DFT results

TASK on r2SCAN geometries predicts that zinc-doped InSb (F-43m) with a dopant concentration of 2.3×10²⁰ atoms/cm³ (1.56% of the indium replaced) (periodic array of neutral dopants, at the undoped r2SCAN+rVV10 lattice, no spin-orbit coupling) (remark: not checked against measurements) has a hole–dopant scattering potential (rms matrix element × cell volume) for states 0.42 Å⁻¹ apart and 0.18 eV from the band edge of 40 eV Å³.
HSE gives the Si_B defect in hexagonal BN (at the measured lattice, charge 0, spin 1/2, about C3v symmetry, nucleus: N with 2 B at 1.43 Å and 1 Si at 1.69 Å, 1.69 Å from the atom with the most spin, mean of 3 alike) a principal component of A(¹⁴N) with the smallest absolute value of 15.8 MHz, a ¹⁴N HFC principal value Aii (second largest in magnitude) of 16.1 MHz, a largest-magnitude principal value of the ¹⁴N hyperfine tensor of 26.4 MHz and a core-polarization correction to the ¹⁴N Fermi-contact hyperfine coupling of -2.95 MHz.
r²SCAN gives the Ag_i defect in cubic La2O3 a silver Bader net charge at a total defect charge of +2 of 0.71 e, a silver Bader net charge at a total defect charge of +1 of 0.45 e and a silver Bader net charge at a total defect charge of -1 of -0.40 e.
DD-PBE0 on HSE06 geometries predicts that the Ga_Hf-H_i complex in ordered Hf0.5Zr0.5O2 (Pc) (polar orthorhombic phase, Hf and Zr in alternate (001) planes, charge -1, spin 1/2, about C1 symmetry, nucleus: Hf with 7 O at 2.05 to 2.25 Å, 3.39 Å from the atom with the most spin) (remark: this charge is never the stable one; the isotropic part lacks core polarization) has an isotropic component of the ¹⁷⁷Hf hyperfine tensor of 3.02 MHz and a ¹⁷⁷Hf dipolar HFC A_dip (A∥ = A_iso + 2A_dip) of 0.42 MHz.
rev-vdW-DF2 gives WOCl3* on Si-terminated tetragonal WSi2(112) precovered with 14.5 Si*/nm² (1.24 nm² cell) (remark: this method missed its lab check on clean surfaces; the surface itself rearranges; the layer rearranges into a lower form than its reference; the search may have missed a lower arrangement of the layer) an energy of adsorption (negative = exothermic) of -2.64 eV.
r2SCAN+rVV10 predicts that the PDMAT precursor on a clean Ti(0001) surface (coverage 0.84 per nm², intact) (remark: this method missed its lab check; partly dissociated, with a bond stretched by over 18%; may include a change of the slab's magnetic state; the slab's magnetism is unchecked; the slab's magnetism is probably much exaggerated; at best metastable, as a reacted form is lower in r2SCAN+rVV10) has an adsorption energy, defined as E(adsorbate/surface) − E(surface) − E(free adsorbate) of -1.88 eV.
r2SCAN+rVV10 gives a shorted capacitor of polar (Pca21) ZrO2 (111) between Ru(0001) electrodes (6 cation planes thick, hcp Ru strained to fit the film, abrupt single-domain model, polarization counted from cubic fluorite, with 1/2 O removed and 1/2 N added for each outermost cation at its top interface, polarized toward the top interface) (remark: not checked against measurements) a change in the top electron barrier on going from the stoichiometric to the off-stoichiometric interface of -0.42 eV.
HSE06 ΔSCF on r2SCAN+rVV10 geometries predicts that a C atom (in a molecule with no bond to the surface; bonded to 3 H and C; one of 3 alike) of intact adsorbed tBuCOOH on α-cristobalite SiO2(101) surface with 2.4 OSi(CH3)3 and 2.4 OH groups per nm² (coverage 0.61 per nm²) (remark: its lab check passed, but had no case like this; one of several forms of this termination; at best metastable, as a reacted form is lower) has a C 1s BE (vs. E_vac of the adsorbate-free surface, one-point calibration to experiment) of 289.89 eV.
LAK on r2SCAN geometries gives an O atom (bonded to 2 In and 1 Zn; 3.18 Å from the defect) at an O vacancy (charge +2; the missing O was bonded to 2 In and 1 Ga; nearest metals Ga at 1.8 Å, In at 2.4 Å, In at 2.6 Å, Zn at 3.2 Å and In at 3.5 Å) in a-InGaZnO (In:Ga:Zn = 5:1:6) (remark: such values missed their lab check; a learned potential made the glass) a ¹⁷O quadrupole coupling C_Q (eQV_zz/h) of 5.94 MHz.
RPBE gives a near-interface N dangling bond back-bonded to two Al and one Ga for Si3N4 on polar Al0.25Ga0.75N faces (0.8 Å into the Al0.25Ga0.75N from interface 2, the N face, (000-1), of Al0.25Ga0.75N against Si3N4, total charge 0, reaction: N-H → bare N + H on a nearby anion) (remark: one path at one site in one model; not checked against measurements) a barrier for the forward reaction of 0.63 eV, a reverse energy barrier of 0.55 eV and an energy of reaction (final minus initial state) of 0.08 eV.
HSE06 on r2SCAN geometries gives ordered Bi-for-N substitution (1 per 8 N sites) in AlN (P63mc) (wurtzite structure, neutral Al8N7Bi cell of symmetry P3m1, in shear on (10-10) along [-12-10], other stresses relaxed) (remark: on a coarse k-mesh that may miss the band edges) an E_LUMO − E_HOMO at the r²SCAN σ_max (0 in case of carrier doping by the impurity) of 1.19 eV.
LAK on r2SCAN geometries predicts that an O atom (bonded to 3 Ga; 2.72 Å from the defect) at interstitial H (charge -1; as H on metal; nearest metals Ga at 1.6 Å, Ga at 1.8 Å, Zn at 2.8 Å, Ga at 3.1 Å and In at 3.2 Å) in amorphous In-Ga-Zn oxide (In:Ga:Zn = 1:4:1) (remark: such values missed their lab check; a learned potential made the glass; usually not the lowest form at this charge) has a ¹⁷O quadrupole coupling C_Q (eQV_zz/h) of 4.07 MHz.